First-principles data

## AcTh2NbO8(001) surface [I-42m]
DFT-r2SCAN results
surface energy: 0.96 J/m²

## CsSm2CuSe4(110) surface [Cmcm]
r²SCAN+rVV10 results
surface energy: 0.60 J/m²

## LiY2AgTe4(101) surface [P-4]
r²SCAN+rVV10 results
surface energy: 0.62 J/m²

## SbAsO3(001) surface [Cc]
r²SCAN+rVV10 results
surface energy: 0.13 J/m²

## GaGe2Bi(112) surface [I-42d]
r²SCAN+rVV10 results
surface energy: 0.68 J/m²

## BeV2O4 [P21/c], (120) surface
r²SCAN+U results
surface energy: 1.70 J/m²

## Co2Rh(11-2) surface [C2/m]
DFT-r2SCAN results
surface energy: 2.33 J/m²

## PtCu2Au5(113) surface [P4/mmm]
DFT-r2SCAN results
surface energy: 1.19 J/m²

## ScInAl2O6(10-11) surface [P-3m1]
DFT-r2SCAN results
surface energy: 1.57 J/m²

## Hf5N4(310) surface [I4/m]
DFT-r2SCAN results
surface energy: 1.76 J/m²

## HgSbP(0001) surface [P3m1]
r²SCAN+rVV10 results
surface energy: 0.41 J/m²

## Li2HgAl2S5(31-1) surface [C2]
DFT-r2SCAN results
surface energy: 0.55 J/m²